DFT results

## Hf-substituted perovskite BaZrO3 (6 Hf on Zr sites per 8 formula units), one quasi-random supercell, stress: none, space group: P4/mmm, pseudocubic axes: a ≤ b ≤ c
PBEsol on r2SCAN+rVV10 geometries results
remark: not checked against measurements
mean Born effective charge Z*aa of Ba: 2.76 e
average Born effective charge of Ba along the b axis: 2.76 e
mean Born effective charge Z*cc of Ba: 2.76 e
mean Born effective charge Z*aa of Hf: 5.91 e
average Born effective charge of Hf along the b axis: 5.91 e
mean Born effective charge Z*cc of Hf: 5.85 e

## perovskite BaTiO3 with 2 In for Ti and 1 O vacancy in 8 formula units, lowest arrangement found, stress-free, space group P1, pseudocubic axes a ≤ b ≤ c
PBEsol on r2SCAN+rVV10 geometries results
remark: not checked against measurements
mean Born effective charge Z*aa of Ba: 2.73 e
average Born effective charge of Ba along the b axis: 2.74 e
mean Born effective charge Z*cc of Ba: 2.87 e
mean Born effective charge Z*aa of In: 4.09 e
average Born effective charge of In along the b axis: 4.09 e
mean Born effective charge Z*cc of In: 4.18 e

## perovskite BaZrO3 with 4 Sn for Zr in 8 formula units, one quasi-random cell, stress-free, space group P42/mmc, pseudocubic axes a ≤ b ≤ c
PBEsol on r2SCAN+rVV10 geometries results
remark: not checked against measurements
mean Born effective charge Z*aa of Ba: 2.76 e
average Born effective charge of Ba along the b axis: 2.76 e
mean Born effective charge Z*cc of Ba: 2.77 e
mean Born effective charge Z*aa of Zr: 5.90 e
average Born effective charge of Zr along the b axis: 5.90 e
mean Born effective charge Z*cc of Zr: 5.92 e

## perovskite BaTiO3/BaZrO3 (001) superlattice, 2 and 2 cation planes in turn, stress-free, space group Pnc2, pseudocubic axes a ≤ b
PBEsol on r2SCAN+rVV10 geometries results
remark: not checked against measurements
mean Born effective charge Z*aa of Ba: 2.80 e
average Born effective charge of Ba along the b axis: 2.80 e
mean Born effective charge Z*cc of Ba: 2.72 e
mean Born effective charge Z*aa of Ti: 5.10 e
average Born effective charge of Ti along the b axis: 5.10 e
mean Born effective charge Z*cc of Ti: 6.02 e

## (Bi, Sc) co-substituted perovskite BaTiO3 (1 Bi on Ba sites and 1 Sc on Ti sites per 8 formula units), one quasi-random supercell, stress: none, space group: R3m, pseudocubic axes: a ≤ b ≤ c
PBEsol on r2SCAN+rVV10 geometries results
remark: not checked against measurements
mean Born effective charge Z*aa of Ba: 2.82 e
average Born effective charge of Ba along the b axis: 2.82 e
mean Born effective charge Z*cc of Ba: 2.82 e
mean Born effective charge Z*aa of Bi: 4.43 e
average Born effective charge of Bi along the b axis: 4.43 e
mean Born effective charge Z*cc of Bi: 4.43 e